Computed values

At the r²SCAN+U level, TiV2O4 (space group Cmmm) shows a shear modulus of 81 GPa and a Young's modulus of 200 GPa.